Compound & Symmetry & Functional & Tuned short-range Fock exchange fraction α [%] & Quadratic spread of the Wannier function used to tune the functional [Å²] \\
\hline
RbIF2 & C2/m & an optimally tuned hybrid (PBE-based) & 55.2 & 2.83 \\
CuAlGe$_{2}$As$_{4}$ & I$\bar{4}$ & an optimally tuned hybrid (PBE-based) & 22.3 & 1.00 \\
rubidium sodium titanium sulfide (RbNa$_{3}$TiS$_{4}$) & R3m & an optimally tuned hybrid (PBE-based) & 37.2 & 7.00 \\
Cu$_{2}$BeGeS$_{4}$ & I$\bar{4}$2m & an optimally tuned hybrid (PBE-based) & 25.0 & 0.83 \\
LiCuO2 & P21/c & an optimally tuned hybrid (PBE-based) & 18.1 & 0.88 \\
barium zirconium oxide (BaZrO$_{3}$) & Imma & an optimally tuned hybrid (PBE-based) & 23.7 & 1.49 \\
SrZnSnSe4 & I222 & an optimally tuned hybrid (PBE-based) & 32.4 & 2.40 \\
NaCdO(OH) & Cmcm & an optimally tuned hybrid (PBE-based) & 20.2 & 1.72 \\
Sr$_{2}$AlSbO$_{6}$ & I4/mmm & an optimally tuned hybrid (PBE-based) & 31.6 & 1.15 \\
Zr(BO$_{3}$)F & Pmma & an optimally tuned hybrid (PBE-based) & 34.6 & 0.98 \\
Ga$_{2}$SiO$_{5}$ & P$\bar{1}$ & an optimally tuned hybrid (PBE-based) & 31.0 & 0.87 \\
NaGe3P3 & Pmc21 & an optimally tuned hybrid (PBE-based) & 22.6 & 5.37 \\